First-principles data

MnFe$_4$PtNi$_4$ in P4mm, (110)-oriented surface, t$_{film}$ = 5.4 Å / PBEsol / surface energy γ 2.51 J m⁻²
Nb$_2$CN in Cmc2$_1$, (110)-oriented surface, t$_{film}$ = 4.1 Å / r²SCAN+SOC (remark: doubtful: it includes the strain energy of another functional's geometry) / surface energy γ 2.50 J m⁻²
Sc$_5$S$_6$ in C2/m, (010)-oriented surface, t$_{film}$ = 10.9 Å / HSE06 (remark: doubtful: it includes the strain energy of another functional's geometry) / surface energy γ 1.52 J m⁻²
AgSn$_2$Sb in R-3m, (11-20)-oriented surface, t$_{film}$ = 8.4 Å / LDA (remark: doubtful: it includes the strain energy of another functional's geometry) / surface energy γ 0.60 J m⁻²
CsLiMgS$_2$ in I-4m2, (100)-oriented surface, t$_{film}$ = 8.3 Å / r2SCAN / surface energy γ 0.50 J m⁻²
K$_5$H$_4$F in Immm, (100)-oriented surface, t$_{film}$ = 3.9 Å / LDA (remark: doubtful: it includes the strain energy of another functional's geometry) / surface energy γ 0.34 J m⁻²
YRhAu$_2$ in I4/mmm, (100)-oriented surface, t$_{film}$ = 4.0 Å / r²SCAN+SOC / surface energy γ 1.44 J m⁻²
Ba$_6$PdAg$_5$ in Cmmm, (100)-oriented surface, t$_{film}$ = 8.4 Å / r²SCAN+D3(BJ)-ATM / surface energy γ 0.56 J m⁻²
In2PSb in P-3m1, (10-10) surface, 6.9 Å film / TM (remark: doubtful: it includes the strain energy of another functional's geometry) / surface energy γ 0.61 J m⁻²
Y3Rh in Pnma, (100) surface, 3.5 Å film / PET-OMAD-S (machine-learned potential) / surface energy γ 1.25 J m⁻²
Y$_4$CN in Imma, (110)-oriented surface, t$_{film}$ = 5.0 Å / r²SCAN+rVV10+SOC (remark: doubtful: it includes the strain energy of another functional's geometry) / surface energy γ 1.08 J m⁻²
Fe$_4$NiAl$_5$ in P4/mmm, (110)-oriented surface, t$_{film}$ = 4.0 Å / BEEF-vdW (remark: doubtful: it includes the strain energy of another functional's geometry) / surface energy γ 1.80 J m⁻²